First-principles data

According to TASK, a vacancy on the Ge site near the interface of SiO₂ and relaxed Si₀.₂₅Ge₀.₇₅ (001) (Si₀.₂₅Ge₀.₇₅ side of interface 2, d = 3.3 Å, NN = 3 Ge + 1 Si) (remark: one site in one model; shallow levels aren't counted; a nearby site is lower; a lower state of another sort isn't counted) has a stable defect charge at EF − EV = 0, with EV that of Si₀.₂₅Ge₀.₇₅ of 0.00 e and a stable charge q at the Si₀.₂₅Ge₀.₇₅ conduction-band edge Fermi level position of -2 e.